Simulation summary

[r2SCAN+rVV10] NaOsH2Cl8 (No. 12): energy above hull = 4 meV/atom, cohesive energy = 2.99 eV/atom, density = 3.05 g/cm³, formation energy with spin-orbit coupling = -0.915 eV/atom